Simulation summary

Compound & Symmetry & System & Method & Remark & Result \\
\hline
Ca3Ga4Si2 & C2/m & (001) surface, 16.5 Å film & r2SCAN+D3(BJ)-ATM & - & E_vac − EF 3.81 eV \\
Be₃HgTe₃S & No. 160 & - & DFT-PBEsol & - & aggregate compressional wave velocity VP 4.111 km s⁻¹; transverse sound velocity vt of the polycrystalline aggregate 2.249 km s⁻¹; θD^el 263.9 K \\
ordered In₀.₅Al₀.₅P₀.₇₅As₀.₂₅ & No. 42 & Sn atom occupying an As lattice site (SnAs), 1 in 4 & DFT-r2SCAN & - & energy of substitution 2.40 eV \\
TiRh8 & I4/mmm & (110) surface, 11.4 Å film & r2SCAN+SOC & - & DOS within ~0.2 eV of EF 1.309 states/eV per atom \\
γ′-Ni3Al & Pm-3m & Pt substituting for Ni, 1 in 24 & DFT-HSE06 & - & DOS within ~0.4 eV of EF 0.228 states/eV per atom; spin polarisation near the Fermi level -1.15 %; net spin magnetization integrated over the cell 9.642 μB; highest spin magnetic moment among all atomic sites 0.583 μB \\
NbWS₄ & No. 10 & - & r2SCAN+D3(BJ) & - & DOS within ~0.4 eV of EF 0.450 states/eV per atom; enthalpy of mixing ΔH_mix from the R-3m end members NbS₂ and WS₂ 3.433 meV/atom \\
TiMo₃S₆Se₂ & No. 6 & neutral Ti-on-Mo antisite defect (TiMo) (site 3 of 3), 24-atom cell & HSEsol & - & DOS within ~0.4 eV of EF 0.373 states/eV per atom \\
CdGeN₂ (cadmium germanium nitride) & No. 122 & (110) surface plane, 6.9 Å film & vdW-DF-C09 & doubtful: it includes the strain energy of another functional's geometry & surface energy γ 1.86 J m-2 \\
Heusler MnCo₂Si & No. 225 & In atom occupying a Mn lattice site (InMn), 1 in 8 & DFT-PBEsol & - & DOS within ~0.4 eV of EF 0.403 states/eV per atom; net spin magnetization integrated over the cell 36 μB; highest spin magnetic moment among all atomic sites 2.955 μB \\
Cd₄Hg₃SeTe₆ & No. 1 & - & evGW0@r2SCAN & - & computed max. energy gap near EF 0.455 eV; computed energy gap between occupied and unoccupied states 0.455 eV \\
UAuSn(11-20) surface & No. 194 & 10.0 Å film & DFT (LDA) & - & DOS within ~0.2 eV of EF 1.700 states/eV per atom; spin polarisation near the Fermi level 55.42 %; highest spin magnetic moment among all atomic sites 2.400 μB \\
AgInSn₂ & No. 123 & Cd atom occupying an Ag lattice site (CdAg), 1 in 9 & DFT-PBEsol & doubtful & DOS within ~0.4 eV of EF 0.372 states/eV per atom \\
antifluorite Li₆CoO₄ & - & - & mBJ & - & highest spin magnetic moment among all atomic sites 2.716 μB \\
NbMo₃SSe₇ & No. 156 & neutral Cu in an interstitial position (Cuᵢ), 36-atom cell, from the pure elements & rVV10 & - & ΔEf 0.54 eV \\
FeCo₂Ga & No. 225 & - & PBEsol+DMFT & - & highest long-lived on-site d-electron moment in the paramagnetic (PM) phase 2.582 μB; largest instantaneous d-shell magnetic moment 2.787 μB \\
B3NPAs & Cm & (010) surface, 4.4 Å film & DFT-PBEsol & - & electron affinity 4.97 eV \\
Sc₈As₃Te₄S & No. 166 & neutral Te-on-As antisite defect (TeAs), 32-atom cell, from the pure elements & r2SCAN+SOC & - & ΔEf 1.02 eV \\
MgScPt & P31m & Au substituting for Pt (next to 6 Mg and 3 Sc), 1 in 18 & r2SCAN+SOC & doubtful: it includes the strain energy of another functional's geometry & energy of substitution 0.85 eV \\
V₈Ru(110) surface & No. 139 & 6.3 Å film & MS-PBEl & doubtful & DOS within ~0.2 eV of EF 1.320 states/eV per atom \\
Mn₃Al₃Si₂Ge & No. 42 & - & DFT (LDA) & doubtful & me* 0.98 m_e \\
HfSn3Te4 & I4mm & - & DFT-r2SCAN & doubtful: it includes the strain energy of another functional's geometry & enthalpy of mixing ΔH_mix from the P4/nmm end members HfTe and SnTe 228.7 meV/atom \\
FrZnAs(11-20) surface & No. 187 & 6.4 Å film & DFT-r2SCAN & - & computed band gap Eg 1.19 eV \\
ordered Sc₄Sn₀.₅Ge₁.₅N & No. 38 & - & DFT-r2SCAN & - & crystallographic density Dx 4.565 g/cm3; average nearest-neighbor distance 2.391 Å; lattice parameter a 6.046 Å; b 6.044 Å; unit-cell parameter c 14.42 Å; average distance d_avg from Sn to the 9 nearest atoms 3.011 Å \\
Ta₄Nb₃ & No. 166 & - & DFT-PBEsol & - & DOS within ~0.4 eV of EF 1.345 states/eV per atom \\
La₅Cu₂Bi & No. 140 & Sn atom occupying a Bi lattice site (SnBi), 1 in 4 & DFT-r2SCAN & - & lattice parameter a 8.397 Å; unit-cell parameter c 13.57 Å; average of the 10 shortest interatomic distances from the doping site 3.458 Å; atomic volume change ΔΩ/Ω0 -0.340 % \\
Pt5Ni7 & C2/m & - & DFT-r2SCAN & - & ΔEf -0.08 eV atom⁻¹ \\
BaTa2S6 & C2/m & - & DFT-HSE06 & - & ΔEf -1.24 eV atom⁻¹ \\
Sr3Pd6Bi2Sb & P-3m1 & neutral Pd vacancy, 36-atom cell, from the pure elements & DFT-r2SCAN & - & ΔEf 0.78 eV \\
ZrSe₂Cl₂ & - & F atom occupying a Cl lattice site (FCl) in a sheet, 25% F & TPSS & doubtful & electron affinity 4.28 eV \\
MgCo3O6 & C2/m & Ni substituting for Co (site 1 of 2), 1 in 9 & r2SCAN+rVV10 & - & DOS within ~0.4 eV of EF 0.472 states/eV per atom; spin polarisation near the Fermi level -49.40 %; net spin magnetization integrated over the cell 2 μB; highest spin magnetic moment among all atomic sites 0.292 μB \\
MnHfAs₂O₈ & No. 119 & neutral Mn-on-As antisite defect (MnAs) (site 2 of 2), 36-atom cell & DFT-PBEsol & not the ground state & net spin magnetization integrated over the cell 17 μB; highest spin magnetic moment among all atomic sites 4.297 μB \\
Ta₄TiC₅ & No. 166 & P atom occupying a C lattice site (PC) (site 2 of 3), 1 in 20 & HSE12s & - & DOS within ~0.4 eV of EF 0.249 states/eV per atom \\